Formula, System, Theory, Remark, Free energy change of the reaction at 25 °C with every gaseous species at 1 bar [eV], Free energy change of the reaction at 400 °C with every gaseous species at 1 bar [eV], Free energy change of the reaction at 900 °C with every gaseous species at 1 bar [eV]
non-crystalline SiOₓ of composition x = 1.5 (Si44O66 cell), "reaction Si-Si + H2 → Si-H + H-Si of one molecule with one Si-Si bond, at one 2.41 Å bond picked as typical, with the attacked Si bonded to 4 Si, and the leaving Si to 2 O and 2 Si at angles of 102°, 110° and 118° to the bond", r2SCAN+rVV10, this method missed its lab check on reaction energies; the glass is a bond-switching model, 1.09, 1.58, 2.24
amorphous Hf2Si2O5N2, "reaction Si-O + NH3 → Si-NH2 + H-O of one molecule with one Si-O bond, at one 1.6 Å bond picked as typical, with the attacked Si bonded to 2 O and 2 N, and the leaving O to 1 Si and 2 Hf at angles of 94° and 154° to the bond", r2SCAN+rVV10, this method missed its lab check on reaction energies; a learned potential made the glass; other bonds change too; the search is unsure in glasses with a metal, 1.45, 2.13, 3.01
P2O5-SiO2 glass with an atomic ratio Si:P of 8:1 (model composition Si32P4O74), "reaction P-O + H2S → P-SH + H-O of one molecule with one P-O bond, at one 1.58 Å bond picked for a low transition state, with the attacked P bonded to 4 O, and the leaving O to 1 P and 1 Si at an angle of 143° to the bond", r2SCAN+rVV10, this method missed its lab check on reaction energies; the glass is a bond-switching model, 0.54, 1.14, 1.90